DFT results

SiO2 on Si(111) (model 2), Si dangling bond (backed by three Si, a centre of the Pb family) near the interface, 1.1 Å into the Si from interface 2
functional: HSE06
remark: one site in one model; this method failed its lab check
vertical transition level relative to the Si valence band maximum, q = +1 → 0: 0.39 eV
reorganisation energy released in charge state 0 after vertical charge transition from +1: 0.25 eV
vertical transition level relative to the Si valence band maximum, q = 0 → +1: -0.18 eV
reorganisation energy released in charge state +1 after vertical charge transition from 0: 0.32 eV
offset ΔQ of the potential energy minima in the configuration coordinate diagram, +1/0: 2.3 amu^½ Å

three-coordinated Si dangling-bond site (neighbours: two Si, one O) near the interface of Al-doped HfO$_2$/SiO$_2$ on a Si(001) substrate, 0.5 Å into the Si from interface 4, the lower (001) face of Si against SiO2
functional: HSE06
remark: one site in one model; this method failed its lab check
vertical transition level relative to the Si valence band maximum, q = -1 → 0: 0.57 eV
reorganisation energy released in charge state 0 after vertical charge transition from -1: 0.56 eV
offset ΔQ of the potential energy minima in the configuration coordinate diagram, 0/-1: 3.2 amu^½ Å